DFT results

orthorhombic perovskite barium titanate, +3% biaxial strain in the (001) plane, other dimensions held
functional: rigid-ion Morse (force field)
remark: doubtful
ΔE vs. the undeformed cell: 26.36 meV atom⁻¹
average of the two in-plane principal stresses (tension taken as positive): 10.22 GPa

CdZn5SeTe5 in P3m1, +2.4% biaxial strain in the (11-20) plane, other dimensions held
functional: Stillinger-Weber (force field)
ΔE vs. the undeformed cell: 12.25 meV atom⁻¹
average of the two in-plane principal stresses (tension taken as positive): 2.826 GPa